{"formula": "amorphous SiO2 surface bearing 4.1 OH groups per nm²", "case": "reaction [C2H3O2]* + RuCpEt(CO)2 → [C2H3O2]Ru(C5H5)Et(CO)* + CO (RuCpEt(CO)2 = dicarbonyl(cyclopentadienyl)(ethyl)ruthenium) at a full inhibitor layer of acetic acid (bound by AcOH + OH* → C2H3O2* + H2O; 3.4 per nm²), less one molecule per cell,, at a gas pressure of 10 Pa, in a 1.45 nm² simulation cell", "xc": "transition-state theory on optB88-vdW//r2SCAN+rVV10", "remark": "not checked against measurements; an unconfirmed saddle; one patch of a glass that a learned potential made; the slab has a lower form; with estimated vibrations", "log10 of the net rate per site in s⁻¹, ignoring competing reactions (150 °C)": -18.6, "log10 of the net rate per site in s⁻¹, ignoring competing reactions (250 °C)": -15.3, "log10 of the net rate per site in s⁻¹, ignoring competing reactions (350 °C)": -13.0}
{"formula": "HfO2 (amorphous, bare surface)", "case": "reaction [C4H9S]* + Ru(tmm)(CO)3 → [C4H9S]Ru(tmm)(CO)2* + CO (Ru(tmm)(CO)3 = tricarbonyl(trimethylenemethane)ruthenium) at a full inhibitor layer of butanethiol (bound by BuSH → C4H9S* + H*; 0.8 per nm²), at a gas pressure of 10 Pa, in a 1.19 nm² simulation cell", "xc": "transition-state theory on HSE06-D3(BJ)//r2SCAN+rVV10", "remark": "not checked against measurements; an unconfirmed saddle; one patch of a glass that a learned potential made; with estimated vibrations", "log10 of the net rate per site in s⁻¹, ignoring competing reactions (150 °C)": -8.7, "log10 of the net rate per site in s⁻¹, ignoring competing reactions (250 °C)": -6.0, "log10 of the net rate per site in s⁻¹, ignoring competing reactions (350 °C)": -5.0}
{"formula": "clean (110) facet of W", "case": "reaction SiMe2(tBu)(NMe2) → SiMe2(tBu)* + NMe2* (SiMe2(tBu)(NMe2) = (tert-butyl)(dimethylamino)dimethylsilane), at a gas pressure of 10 Pa, in a 1.13 nm² simulation cell", "xc": "transition-state theory on r2SCAN+rVV10", "remark": "this method missed its lab check on sticking probabilities; crowded by its periodic images; with estimated vibrations", "log10 of the net rate per site in s⁻¹, ignoring competing reactions (150 °C)": 2.9, "log10 of the net rate per site in s⁻¹, ignoring competing reactions (250 °C)": 1.7, "log10 of the net rate per site in s⁻¹, ignoring competing reactions (350 °C)": 0.9, "log10 of the net rate per site in s⁻¹, ignoring competing reactions (450 °C)": 0.2}
{"formula": "clean (10-10) facet of Ru", "case": "reaction Ru(EtCp)2 → C14H17Ru* + H* (by C-H scission; Ru(EtCp)2 = bis(ethylcyclopentadienyl)ruthenium) at a full inhibitor layer of aniline (bound by aniline → C6H6N* + ½ H2; 3.3 per nm²), less one molecule per cell,, at a gas pressure of 10 Pa, in a 0.92 nm² simulation cell", "xc": "transition-state theory on r2SCAN+rVV10", "remark": "not checked against measurements; assumes that the H is carried off; crowded by its periodic images; r2SCAN+rVV10's magnetism here may be an artefact; with estimated vibrations", "log10 of the net rate per site in s⁻¹, ignoring competing reactions (150 °C)": 4.2, "log10 of the net rate per site in s⁻¹, ignoring competing reactions (250 °C)": 4.1, "log10 of the net rate per site in s⁻¹, ignoring competing reactions (350 °C)": 4.1}
{"formula": "clean (111) facet of Cu", "case": "reaction [C8H17O3P]H* + RuO4 → [C8H17O3P]RuO3(OH)* at a full inhibitor layer of octylphosphonic acid (bound by OctPO3H2 → PC8H18O3* + ½ H2; 5.4 per nm²), less one molecule per cell,, at a gas pressure of 10 Pa, in a 1.48 nm² simulation cell", "xc": "transition-state theory on optB88-vdW//r2SCAN+rVV10", "remark": "not checked against measurements; from a constrained structure, not a true saddle; the rate leaves out the wait in a deeper state, so may be far too fast; the reference layer relaxed to a lower form; the top may be a constrained point on the way into the layer; with estimated vibrations", "log10 of the net rate per site in s⁻¹, ignoring competing reactions (150 °C)": 0.8, "log10 of the net rate per site in s⁻¹, ignoring competing reactions (250 °C)": 0.8, "log10 of the net rate per site in s⁻¹, ignoring competing reactions (350 °C)": 0.4}
{"formula": "bare TiN(100)", "case": "reaction C2H5S* → C2H5* + S* at a full inhibitor layer of diethyl disulfide (bound by Et2S2 → 2 C2H5S*; 2.8 per nm²), 1.78 nm² cell", "xc": "transition-state theory on r2SCAN+rVV10", "remark": "this method missed its lab check on layers' densities and losses; a lower path may exist; the loss may only thin the layer; the product can fall back, so it assumes a further step that takes 1 s; the products may lie far above their lowest places; with estimated vibrations", "log10 of the net rate per site in s⁻¹, ignoring competing reactions (150 °C)": -14.4, "log10 of the net rate per site in s⁻¹, ignoring competing reactions (250 °C)": -11.7, "log10 of the net rate per site in s⁻¹, ignoring competing reactions (350 °C)": -9.8, "log10 of the net rate per site in s⁻¹, ignoring competing reactions (450 °C)": -8.5}